NiAl₂O₄ (nickel aluminate) (space group Fddd)
functional: PBEsol
maximum site-projected spin moment: 1.487 μB

CdTe₂Zn (space group P3m1), Tl_Cd, 1 of 9 replaced
functional: HSEsol
maximum site-projected spin moment: 0.149 μB